First-principles data

| compound | symmetry | case | method | remark | ionization potential [eV] |
|---|---|---|---|---|---|
| GeBiSbSe₄ | R3m | two-dimensional (2D) nanosheet, 1-layer | r2SCAN+rVV10 | doubtful | 5.92 |
| Hf₃S₄Se₂ | - | neutral S on the Se site (site 1 of 2) in a sheet, calculated in a cell of 27 atoms | HSE06 | - | 6.58 |
| Ge₂BiSb₃Te₈ | Pm | two-dimensional (2D) nanosheet, 2-layer-thick film | r2SCAN+rVV10 | doubtful | 4.27 |
| TaNbO₅(100) surface | Pmn2₁ | 7.7 Å thick | revTPSS | - | 6.49 |
| Sb₂S₃ | R-3m | two-dimensional (2D) nanosheet, 2-layer-thick film | LDA | - | 5.57 |
| wurtzite BP(10-10) surface | - | 11.0 Å thick | PBE | - | 5.00 |
| RbBiO₂(001) surface | C2/c | 5.0 Å thick | PBEsol | - | 4.40 |
| SnSi₂(100) surface | I-4m2 | H-terminated 4.1 Å slab | LDA | - | 4.93 |
| Bi₂Sb₂Se₃Te₃ | C2/m | two-dimensional (2D) nanosheet, 1-layer | PBE+D3 | - | 5.36 |
| cubic KBH4 | F-43m | (110) surface, 7.1 Å film | LDA | - | 6.36 |
| ordered MoSe₁.₇₅S₀.₂₅ | - | neutral Se vacancy (site 1 of 3) in a sheet, calculated in a cell of 36 atoms | HSE06 | doubtful | 5.82 |
| Sr₂H₃I(11-20) surface | P-3m1 | 6.4 Å thick | PBE | - | 3.94 |